Computed values

Mg2V2O7 in P-1 was studied in r2SCAN+rVV10 (remark: doubtful), where its direction-averaged hole mass mh (harmonic mean) equals 2.472 m0.
β-SnS in Cmcm (+0.8% uniaxial strain along [010]) was studied in DFT-LDA, where its median optical transition energy equals 2.423 eV.